We ran r2SCAN on zb-GaN:Ca,Si with Ca on 12.5% and Si on 12.5% of cation sites (relaxed lattice parameters and positions (zero stress), one Ga36Ca6Si6N48 SQS, no configurational averaging) (remark: not checked against measurements) and found that its energy relative to the wurtzite phase is -3.3 meV per formula unit. When gaseous CrO2(OiPr)2 is calculated with PBE0-D3(BJ), the shortest Cr-O distance (centre to ligand) is 1.553 Å, the longest Cr-O distance (centre to ligand) is 1.726 Å, the intrinsic atomic orbital charge on the central Cr is 1.50 e and the Bader charge on the central Cr is 2.19 e. We ran RPBE-D3//r²SCAN+rVV10 on adsorbed HF on clean InP(110) (undissociated, 0.68 molecules/nm²) (remark: the same calculation in r2SCAN+rVV10 missed its lab check) and found that its adsorption energy (negative if bound) is -0.50 eV. When an O atom (bonded to 1 In, 1 Ga and 1 Zn; 3.56 Å from the defect) at interstitial H (charge +1; as a hydroxyl; nearest metals Zn at 2.5 Å, Zn at 2.5 Å, In at 2.7 Å, Ga at 2.9 Å and Zn at 3.0 Å) in amorphous indium gallium zinc oxide with an atomic ratio of In:Ga:Zn = 1:3:6 is calculated with r2SCAN (remark: not checked against measurements; a learned potential made the glass; the structure isn't a minimum in HSE06; without the cell's charged background, about 0.2 eV higher per unit of positive charge; with the core hole its sign may differ), the initial-state O 1s binding-energy shift (relative to its element's mean in the defect-free film) is 0.26 eV and the initial-state O 1s binding-energy shift (relative to the same atom without the defect) is 0.04 eV. When gaseous ZnH(hmds) (name: (bis(trimethylsilyl)amido)hydridozinc) is calculated with ωB97X-D3(BJ), the Hirshfeld charge on the Zn atom is 0.46 e, the Hirshfeld charge on the lone H on the central Zn is -0.16 e and the Hirshfeld charge on the bis(trimethylsilyl)amido ligand is -0.29 e. We ran PBE0-D3(BJ)//ωB97X-D3(BJ) on the gas-phase dissociative electron attachment e⁻ + ZrFCl2 → ZrCl2 + F⁻ (remark: not checked against measurements) and found that its thermochemical threshold energy at 0 K is 3.46 eV. When the Mn interstitial in rutile tin dioxide is calculated with r²SCAN with HSE06 band edges (remark: a lower state may be missing; less sure for a partly filled d or f shell; an unsure finite-size correction; the host's gap may be too narrow), the transition level above valence band (+4/+3) is 0.98 eV, the transition level below conduction band (+4/+3) is 1.87 eV, the transition level above valence band (+3/+2) is 2.20 eV and the transition level below conduction band (+3/+2) is 0.65 eV. We ran transition-state theory on rev-vdW-DF2//r²SCAN+rVV10 on the reaction [C4H7O]* + Hf(MeCp)2Me(OMe) → Me* + [C4H7O]Hf(MeCp)2(OMe)* (Hf(MeCp)2Me(OMe) = methoxo(methyl)bis(methylcyclopentadienyl)hafnium) at a full inhibitor layer of butanal (bound by butanal → C4H7O* + ½ H2; 3.8 per nm²) on clean Ru(0001) surface (lateral cell area 1.57 nm², under 10 Pa of gas) (remark: not checked against measurements; a product has no bond to the surface, and might desorb; an unconfirmed saddle; the product can fall back, so it assumes a further step that takes 1 s; with estimated vibrations) and found that its log10 of the net rate per site in s⁻¹, ignoring competing reactions (150 °C) is -13.6, its log10 of the net rate per site in s⁻¹, ignoring competing reactions (250 °C) is -11.9 and its log10 of the net rate per site in s⁻¹, ignoring competing reactions (350 °C) is -10.7. When the OH adlayer on the Si-terminated NiSi2(111) surface (surface cell area 1.15 nm²) is calculated with RPBE//rev-vdW-DF2 (remark: not checked against measurements), the mean formation energy per adsorbate (0.9 per nm², against H2O(g) and H2(g)) is -0.86 eV, the mean formation energy per adsorbate (3.5 per nm², against H2O(g) and H2(g)) is -0.86 eV, the mean formation energy per adsorbate (5.2 per nm², against H2O(g) and H2(g)) is -0.80 eV and the mean formation energy per adsorbate (7.8 per nm², against H2O(g) and H2(g)) is -0.75 eV. When a shorted FeCAP made of (001)-oriented Pca21 HfO2 and V(110) electrodes (8 cation planes thick, bcc V strained to fit the film, abrupt single-domain model, polarization counted from cubic fluorite, at the interface that the polarization points away from) is calculated with r²SCAN+rVV10 (remark: not checked against measurements), the distance from the film's outermost cations to the electrode's first plane is 2.70 Å, the buckling of the electrode's first plane is 0.32 Å, the Bader charge of the nearer half of the electrode is 4.70 e/nm², the mean Bader charge of the film's outermost O is -1.36 e and the greatest height of the film's O beyond its outermost cations is 1.43 Å. When the gas-phase reaction between RhH(CO)4 and SiH2 yielding the insertion product Rh(SiH3)(CO)4 is calculated with PW6B95-D3(BJ)//ωB97X-D3(BJ) (remark: the same calculation in ωB97M-V missed its lab check on activation energies; a lower saddle may exist), the transition-state enthalpy at 298 K (relative to the separated reactants, singlet path, step 2 of 2) is -81.4 kJ/mol. When monoclinic Hf0.5Zr0.5O2, space group P21/c, with Ce substituted on 6.25% of the cation sublattice (in-plane cell vectors of the polar phase's (111) plane scaled by +1% biaxial strain, own orientation of lowest energy, one special quasi-random Hf15Zr15Ce2O64 cell) is calculated with HSE06 on r²SCAN+rVV10 geometries (remark: not checked against measurements), the energy relative to the polar Pca21 film is 35.9 meV per formula unit. We ran transition-state theory on rev-vdW-DF2//r²SCAN+rVV10 on the reaction SiHCl3(g) → SiCl3* + H* (dissociative adsorption) at two neighbouring atoms of a step's edge (bare Si and bare Si) on otherwise H-passivated Si(001)-2×1 surface with non-rebonded SB steps (4.73 nm² surface cell) (remark: r2SCAN+rVV10 missed its lab check on barriers; a spin crossing wasn't calculated; its electronic state is in doubt) and found that its log10 of the rate constant of crossing the barrier in s⁻¹ (from the adsorbed state, 800 °C) is 11.4 and its log10 of the rate constant of crossing the barrier in s⁻¹ (from the adsorbed state, 1000 °C) is 11.5. We ran a mean-field microkinetic model on optB88-vdW//rev-vdW-DF2 (worse than guessing on published processes) on thermal ALD of Al3Ti on Al-terminated Al3Ti(110) from Ti(N(CH3)2)3Cp, then AlCl3, then H2 (doses: 10 Pa for 2 s then 100 Pa for 10 s then 100 Pa for 10 s, with 5 s purges) (remark: this model missed its lab check; the model has no sink for the precursor's carbon, so any that stays limits growth; saturation is unsure, as dense layers rebuild the surface; etching, with solid C favoured; that may be false, as this functional puts deposition too far uphill; the amount may depend on the film's assumed reach) and found that its net Al growth per cycle (400 °C) is -11 atoms/nm² and its net Ti growth per cycle (400 °C) is -3.8 atoms/nm². We ran r²SCAN+rVV10 on Pt/1T-HfS2 monolayer (single adatom) (not restricted to non-reactive adsorption) (remark: this method missed its lab check; it reacts with the surface, and a lower structure may well be missing) and found that its binding energy against the free atom (positive if bound) is 4.63 eV. When gaseous Ir(PF3)3 (name: tris(trifluorophosphine)iridium) is calculated with binary-encounter-Bethe (BEB) theory on Hartree-Fock orbitals with an ωB97M-V threshold (remark: not checked against measurements; Hartree-Fock's electronic state may differ from DFT's), the total electron-impact ionization cross section at 70 eV is 18.6 Å², the total electron-impact ionization cross section at 100 eV is 19.7 Å², the total electron-impact ionization cross section at 200 eV is 17.8 Å², the total electron-impact ionization cross section at 500 eV is 11.6 Å² and the total electron-impact ionization cross section at 1000 eV is 7.35 Å². We ran r²SCAN + T-matrix and Boltzmann transport on a Ge atom occupying an Al lattice site in α-aluminum oxide (defect charge +1, conc. 1E20 cm-3, w/o free-carrier scattering, directional avg.) (remark: this method missed its lab check on dopants that give free carriers; the defect's scattering is probably a little low) and found that its lattice thermal conductivity at 300 K (with only the defect's force-constant change) is 38.5 W/(m K). When the reaction SiH3CH3(g) + H* → SiH2CH3* + H2(g) (exchange with a surface group; the two bonds swap partners) at a surface Ge atom next to Ge on hydrogen-terminated Si(001)-2×1 surface (2.36 nm² supercell) is calculated with transition-state theory on rev-vdW-DF2//r²SCAN+rVV10 (remark: not checked against measurements), the log10 of the rate of crossing the barrier in s⁻¹ (from the gas at 1 Torr, per free site, 400 °C) is -9.0, the log10 of the rate of crossing the barrier in s⁻¹ (from the gas at 1 Torr, per free site, 600 °C) is -6.1, the log10 of the rate of crossing the barrier in s⁻¹ (from the gas at 1 Torr, per free site, 800 °C) is -4.2, the log10 of the rate of crossing the barrier in s⁻¹ (from the gas at 1 Torr, per free site, 1000 °C) is -2.9, the log10 of the rate constant of crossing the barrier in s⁻¹ (from the adsorbed state, 400 °C) is -0.6 and the log10 of the rate constant of crossing the barrier in s⁻¹ (from the adsorbed state, 600 °C) is 2.6. When INT2 for aqueous H3PO4-assisted Si–N hydrolysis of the Si3N4 model cluster Si(NH2)3-NHSiH3 (3 further explicit waters, etchant at 1 mol/L, associative path; at this point: adduct) is calculated with B3LYP-D4/C-PCM, the Si-N distance (bond to the leaving group) is 1.716 Å, the Si-O distance (new bond) is 1.897 Å and the angle between the new bond and the bond to the leaving group is 88 degrees. We ran LAK on r²SCAN geometries on monoclinic Ga2O3 (β phase, C2/m) with a substitutional Ti density of 9.5×10²⁰/cm³ (2.5% of the Ga lattice sites) (neutral impurity under periodic boundary conditions, site surrounded by 6 O, cell held at the undoped r2SCAN lattice, without spin-orbit coupling) (remark: not checked against measurements; dopant states pin the Fermi level, so the carrier count is an estimate) and found that its Fermi level above the conduction band edge is 0.121 eV. We ran HSE06 on Si on Ga's site next to a vacancy of Ga in wurtzite GaN (P63mc) (charge -1, spin 1/2, about C1 symmetry, nucleus: Ga with 4 N at 1.92 to 1.96 Å, 1.92 Å from the atom with the most spin, the higher in isotropic coupling's size of 2 such) (remark: the isotropic part lacks core polarization) and found that its isotropic ⁶⁹Ga hyperfine coupling a is -102 MHz and its axial ⁶⁹Ga hyperfine coupling b (A∥ = a + 2b) is 1.10 MHz. We ran transition-state theory on r²SCAN+rVV10 on one Xe atom in SiO2 in the amorphous state (remark: not checked against measurements; a learned potential made the glass; uncertain by an order of magnitude or more; a real film may be far more permeable) and found that its log10 of the permeability in mol/(m s Pa) (dilute gas, 25 °C, median over 5 cells) is -56.1, its log10 of the permeability in mol/(m s Pa) (dilute gas, 200 °C, median over 5 cells) is -40.8, its log10 of the permeability in mol/(m s Pa) (dilute gas, 400 °C, median over 5 cells) is -33.0 and its log10 of the permeability in mol/(m s Pa) (dilute gas, 900 °C, median over 5 cells) is -25.1. When an In atom (bonded to 6 O; 2.21 Å from the defect) at an O vacancy (charge +2; the missing O was bonded to 2 In and 2 Ga; nearest metals In at 2.2 Å, Ga at 2.4 Å, In at 2.5 Å, Ga at 2.6 Å and Ga at 3.4 Å) in amorphous InGaO_x (In/Ga = 3/1) is calculated with r2SCAN (remark: such values missed their lab check, which had only other elements; a learned potential made the glass; includes a lasting rearrangement of the glass), the quadrupole coupling C_Q of ¹¹⁵In is -177 MHz and the field-gradient asymmetry η is 0.87. When the gas-phase dissociative ionization e⁻ + Mo(CO)4(OH2) → Mo(CO)3(OH2) + CO⁺ + 2 e⁻ is calculated with B2GP-PLYP-D3(BJ)//ωB97X-D3(BJ) (remark: not checked against measurements), the thermochemical threshold energy at 0 K is 15.63 eV.